[r2SCAN+U] SrCaMnWO6 (F-43m): largest sphere-integrated spin magnetic moment = 4.13 μ_B
[r2SCAN meta-GGA] Fr2MnH5 (I4mm): largest sphere-integrated spin magnetic moment = 2.83 μ_B
[r2SCAN+rVV10] BrCl5Rb2Tc (I4mm): largest sphere-integrated spin magnetic moment = 2.07 μ_B
[r2SCAN meta-GGA] HfMn3 (P3m1): largest sphere-integrated spin magnetic moment = 3.97 μ_B
[r2SCAN meta-GGA] GdCu (Pm-3m): largest sphere-integrated spin magnetic moment = 7.19 μ_B
[r2SCAN+U] K3NiNp2O9 (P3m1): largest sphere-integrated spin magnetic moment = 1.67 μ_B
[r2SCAN+U+rVV10] Mn3In2I8 (C2/m): largest sphere-integrated spin magnetic moment = 4.62 μ_B
[r2SCAN meta-GGA] CoNiZr2 (P-1): largest sphere-integrated spin magnetic moment = 0.64 μ_B
[r2SCAN meta-GGA] Sc2MnSnC (P4/mmm): largest sphere-integrated spin magnetic moment = 3.35 μ_B
[r2SCAN meta-GGA] Ca3Co2Ga9 (Immm): largest sphere-integrated spin magnetic moment = 1.44 μ_B
[r2SCAN+U] BiCuF6 (Fm-3m): largest sphere-integrated spin magnetic moment = 1.15 μ_B
[r2SCAN meta-GGA] Mn4Si7Zr4 (I4/mmm): largest sphere-integrated spin magnetic moment = 2.16 μ_B, energy of the lowest competing magnetic order relative to the lowest altermagnetic order = -97 meV per magnetic atom
[r2SCAN meta-GGA] Ag3C6KMnN6 (P312): largest sphere-integrated spin magnetic moment = 4.22 μ_B
[r2SCAN meta-GGA] CuMn2Pt3 (Pmmm): largest sphere-integrated spin magnetic moment = 4.00 μ_B
[r2SCAN+rVV10] CrTe2 (chromium ditelluride) (P63/mmc): largest sphere-integrated spin magnetic moment = 2.80 μ_B
[r2SCAN+U] Li6Mn2O7 (P-1): largest sphere-integrated spin magnetic moment = 2.54 μ_B